First-principles data

- NH4In4IBr4 (P-4, tetragonal): DD-RSH-CAM with spin-orbit coupling calculated band gap 2.31 eV
- HfTi3O8 (P-1): r²SCAN mean atomic volume 10.2 Å^3/atom
- Ho5CuBi3 (P63/mcm, hexagonal): r²SCAN (remark: 4f moments left out; the magnetic order is undecided) magnetic moment 0.00 Bohr magnetons per atom
- ScHfN2 (R-3m, rhombohedral), spin-orbit: if heavy: the Boltzmann equation for a metal (on r²SCAN's electron-phonon coupling, with PBEsol's spin-orbit correction) intrinsic (phonon-limited) resistivity ρe-ph at T = 300 K (r²SCAN plus SOC correction, if any) 11.17 micro-ohm cm, electrical resistivity due to phonon scattering at 300 K in the direction of highest conductivity (r²SCAN plus any spin-orbit coupling correction) 11.06 micro-ohm cm, ρ_max/ρ_min over directions (r2SCAN, SOC-corrected where applicable) 1.01, electron λ_mfp (300 K, r2SCAN, any SOC correction applied) 9.7 nm, electron Drude lifetime τD at T = 300 K from r2SCAN, with spin–orbit correction if any 9.6 fs, 300 K resistivity of 8-nm-wide square nanowires from r2SCAN, corrected for spin-orbit interaction where applicable 25.1 micro-ohm cm